{"formula": "SnInTe", "sg": "R-3m", "xc": "HSE", "calculated band gap Eg [eV]": 0.3}